* isolated slab with 6 metal-atom layers built from bulk ferroelectric Pca21 HfO₂ in the (001) orientation, c as the polar axis, each termination takes up 1 NH₃ per cell of area 26 Å², terminations named for their as-cleaved polarity: r²SCAN+rVV10 (remark: not checked against measurements; the film left that phase as it relaxed, and what it became depends on the search; sensitive to the arrangement of H; the k-mesh can miss a band edge) ionization energy at the positive polar face 5.38 eV, ionization potential (IP) of the negative polar face 5.38 eV, electron affinity E_vac − EC on the side with positive bound polarization charge 1.35 eV, depth of the conduction band minimum below the vacuum level of the negative polar face 1.36 eV, calculated bandgap (counting any surface states) 4.0 eV
* a free-standing (001) film of 6 cation layers cut from brookite (Pbca) TiO2, indexed on a 9.2 × 5.4 × 5.1 Å cell, at -2% biaxial strain, bare: r²SCAN+rVV10 (remark: the same calculation in HSE06 missed its lab check; the k-mesh can miss a band edge) bulk-referenced ionization potential (average of the two surfaces) 7.54 eV
* a free-standing (001) film of 6 cation layers cut from monoclinic (P21/c) ZrO2, with 1 × (O added as a peroxide) on each face per 27 Å² cell: HSE06 on r²SCAN+rVV10 geometries (remark: this method missed its lab check; the k-mesh can miss a band edge) bulk-referenced ionization potential (average of the two surfaces) 8.29 eV
* a free-standing (100) film of 6 cation layers cut from antipolar orthorhombic (Pbca) Hf0.5Zr0.5O2, indexed on a 10.0 × 5.2 × 5.1 Å cell, Hf and Zr in alternate planes, 2×1 cell, bare: one-shot HSE06 on r²SCAN+rVV10 orbitals and geometries (remark: not checked against measurements; the k-mesh can miss a band edge) E_vac − E_VBM averaged over both surfaces 8.84 eV, electron affinity χ (two-surface average) 3.45 eV, calculated bandgap (counting any surface states) 5.4 eV